Compound & System & Method & Remark & ε∞ (E ⊥ c) & ε∞ (E ∥ c) \\
\hline
w-Zn$_{0.67}$Mg$_{0.33}$O with Na at 4.17% of the metal sites and charge-balancing vacancies at 2.08% of the O sites & cell and ions relaxed to zero stress, single Zn$_{30}$Mg$_{16}$Na$_{2}$O$_{47}$ SQS cell & r2SCAN & the same calculation in r2SCAN+rVV10 missed its lab check & 3.57 & 3.65 \\
wurtzite GaN co-doped with Ca (12.5% of cation sites) and Hf (12.5% of cation sites) & cell and ions relaxed to zero stress, single Ga$_{36}$Ca$_{6}$Hf$_{6}$N$_{48}$ SQS cell & r2SCAN & the same calculation in r2SCAN+rVV10 missed its lab check & 5.70 & 5.87 \\
wurtzite AlN co-doped with Mg (16.7% of cation sites) and Sn (16.7% of cation sites) & cell and ions relaxed to zero stress, single Al$_{32}$Mg$_{8}$Sn$_{8}$N$_{48}$ SQS cell & PBEsol & the same calculation in r2SCAN+rVV10 missed its lab check & 5.18 & 5.46 \\
wurtzite GaN with Lu on 41.7% of the cation sites & stress-free, one quasi-random Ga28Lu20N48 cell & r2SCAN+rVV10 & this method missed its lab check & 5.88 & 6.02 \\